Calculated properties

Crystal  Symmetry  System  Theory  Refractive index at 589 nm, if that lies below the direct gap  Birefringence at 589 nm, if that lies below the direct gap
LuWN3  R3c  gap: HSE06, wavelength: 589, thickness: 500  r2SCAN+rVV10 with independent particles and HSE06's gap, at 589 nm  3.59  0.570
KCuMn2O6  C2/m  gap: HSE06, wavelength: 589, thickness: 500  r2SCAN+U with independent particles and HSE06's gap, at 589 nm  2.38  0.520
K2Tl4(CO3)3  Cm  gap: HSE06, wavelength: 589, thickness: 500  r2SCAN with independent particles and HSE06's gap, at 589 nm  1.91  0.196
Lu2ZrO3F4  C2  gap: HSE06, wavelength: 589, thickness: 500  r2SCAN with independent particles and HSE06's gap, at 589 nm  1.85  0.062
Ba2ScVO6  Fm-3m  gap: HSE06, wavelength: 589, thickness: 500  r2SCAN+rVV10 with independent particles and HSE06's gap, at 589 nm  2.51  0.000
calcium pentafluoroaluminate  Pnma  gap: HSE06, wavelength: 589, thickness: 500  r2SCAN with independent particles and HSE06's gap, at 589 nm  1.39  0.004
Cs2Cd3Nb2S9  P1  gap: G0W0, wavelength: 589, thickness: 500  r2SCAN with independent particles and G0W0's gap, at 589 nm  2.21  0.049
tetragonal hafnium(IV) oxide  -  gap: HSE06, wavelength: 589, thickness: 500  r2SCAN with independent particles and HSE06's gap, at 589 nm  2.14  0.094